Na2HPO4·H2O (P-1) by r²SCAN → elastic constant C45 -0.7 GPa, elastic constant C46 1.2 GPa, elastic constant C56 0.5 GPa
Ca2Pd4GaGe3 (P-4m2) by r²SCAN → E_f -0.73 eV atom⁻¹
Ca8Cu2In (C2/m) by r²SCAN → D(E_F) 0.60 per eV per atom
Mn2FeAl (Imm2) by r²SCAN → elastic constant C44 84.7 GPa, elastic constant C55 126 GPa, elastic constant C66 131 GPa